First-principles data

* Mo4Cr [I4/m]: r²SCAN Mo 4d electron count per atom (filled states) 5.2, molybdenum 4d band centre (filled states only, Fermi level at zero) -2.91 eV, Cr 3d electron count per atom (filled states) 5.0, chromium 3d band centre (filled states only, Fermi level at zero) -2.29 eV
* MnTiMoO$_6$ [P4$_2$nm]: r2SCAN+U Mn 3d electron count per atom (filled states) 4.9, mean energy of the filled manganese 3d states measured from the valence band edge -3.82 eV, Ti 3d electron count per atom (filled states) 1.8, mean energy of the filled titanium 3d states measured from the valence band edge -4.35 eV, Mo 4d electron count per atom (filled states) 3.4, mean energy of the filled molybdenum 4d states measured from the valence band edge -4.57 eV
* Cs3SrIn3I8 [R-3m]: r2SCAN+rVV10 Cs 5p electron count per atom (filled states) 6.0, mean energy of the filled cesium 5p states measured from the valence band edge -8.10 eV, In 5s electron count per atom (filled states) 2.0, mean energy of the filled indium 5s states measured from the valence band edge -2.51 eV, In 5p electron count per atom (filled states) 0.9, I 5p electron count per atom (filled states) 5.5
* Pr$_2$Ni$_7$P$_4$ [Pmn2$_1$]: r²SCAN Pr 5d electron count per atom (filled states) 2.4, praseodymium 5d band centre (filled states only, Fermi level at zero) -3.05 eV, Ni 3d electron count per atom (filled states) 8.9, nickel 3d band centre (filled states only, Fermi level at zero) -2.25 eV, P 3p electron count per atom (filled states) 3.8, phosphorus 3p band centre (filled states only, Fermi level at zero) -4.92 eV